First-principles data

crystal	space group	method	result
ZrZnGe	Pnma, No. 62	r²SCAN	interband ε2 (0.5 eV) 72; interband ε2 (0.75 eV) 44; interband ε2 (1 eV) 37; interband ε2 (1.25 eV) 27; interband ε2 (1.5 eV) 24; interband ε2 (2 eV) 23
LaAc2P3	Immm, No. 71	r2SCAN+rVV10 shifted to the HSE06 gap	refractive index at 589 nm (along a) 3.06; refractive index at 589 nm (along b) 3.04; refractive index at 589 nm (along c) 3.04